DFT results

bare Ni(111), ordered monolayer of the phosphonic acid C18H39O3P (R-PO(OH)2 → RPO3* + H2, R = octadecyl), 4.81 molecules per nm², 1 per cell / r²SCAN+rVV10 on rev-vdW-DF2 geometries (remark: not checked against measurements; uncertain by about 0.2 μB) / change in the ferromagnetic slab's spin moment on coating 0.1 μB per molecule
bare Co(0001), ordered monolayer of the carboxylic acid C8H8O2 (R-COOH → RCOO* + ½ H2, R = benzyl), 4.76 molecules per nm², 2 per cell / optB88-vdW on rev-vdW-DF2 geometries (remark: not checked against measurements; uncertain by about 0.2 μB) / change in the ferromagnetic slab's spin moment on coating 0.0 μB per molecule